| Compound | Symmetry | System | Functional | Remark | Result |
|---|---|---|---|---|---|
| diamond-cubic germanium | Fd$\bar{3}$m | As–vacancy pair (E center) (As$_{\mathrm{Ge}}$–V$_{\mathrm{Ge}}$), at the measured lattice, charge 0, spin 1/2, about Cs symmetry, nucleus: Ge with 4 Ge at 2.44 to 2.48 Å, 2.48 Å from the atom with the most spin, mean of 2 alike | HSE | probably depends on the cell's size; sensitive to the k-mesh | net spin on the atom (in its Voronoi cell) 0.046 electrons; net s spin on the atom (in its PAW sphere) 0.002 electrons; net p spin on the atom (in its PAW sphere) 0.020 electrons; net d spin on the atom (in its PAW sphere) 0.003 electrons |
| hydroxylated α-Al$_2$O$_3$(0001) with a bridging OH density of 15.3 nm⁻² | - | band of the rock of CH3 bonded to Si (mixed with the antisymmetric Si-C stretch of CH3 bonded to Si; the 3rd highest in wavenumber of 3 such; 2 modes per cell) at the reacting site before the step O-SiMe3* + AlMe3 → O-AlMe2* + SiMe4 (earlier: SiMe3(NMe2) binds at O-H and loses NMe2 as HNMe2), simulation cell of 1.4 nm² | r²SCAN+rVV10 | not checked against measurements | infrared intensity (per cell, field normal to the surface) 13 km/mol |
| hydroxylated monoclinic HfO2(-111), with 2.3 terminal OH and 2.3 bridging OH per nm² | - | Ta atom (in C16H40N4Ta; bonded to 4 N, and to O of the surface) of reacted Ta(NtBu)(NEt2)3 (turned into C16H40N4Ta (with H from the slab, on O)), coverage 0.57 per nm² | r²SCAN ΔSCF on r²SCAN+rVV10 geometries | not checked against measurements; other products may be lower; less sure for a transition metal in a compound | core-level Ta 4f7/2 binding-energy shift (relative to Ta bonded to 4 N in gaseous Ta(NtBu)(NEt2)3) 0.42 eV; initial-state part of the Ta 4f7/2 shift (relative to Ta bonded to 4 N in gaseous Ta(NtBu)(NEt2)3) 1.21 eV; final-state (screening) part of the Ta 4f7/2 shift (relative to Ta bonded to 4 N in gaseous Ta(NtBu)(NEt2)3) -0.79 eV |
| OH⁻-mediated Zr–O bond scission in the ZrO$_2$ model cluster Zr(OH)$_3$-OZr(OH)$_3$ in water | - | microsolvated with 1 extra H2O, 1 mol·L⁻¹ etchant, hydrolysis mechanism | LC-ωPBE-D3(BJ)/SMD//B3LYP-D4 | this method missed its lab check; includes the metal's uptake of water; the metal may hold too few waters; with so few waters the separated reactants lie too high, so the etchant seems too reactive; forms with a further bridge, which can be much lower, were left out | Gibbs energy of the reactant complex relative to the separated reactants (25 °C) -88.2 kJ/mol; Gibbs energy of the transition state relative to the separated reactants (Zr-O breaks, 25 °C) -32.7 kJ/mol; Gibbs energy of the product complex relative to the separated reactants (25 °C) -36.0 kJ/mol |